First-principles data

BaAgF6 [No. 166], (11-20)-oriented surface, d_slab = 7.5 Å by BLYP (remark: doubtful) => vacuum work function 7.71 eV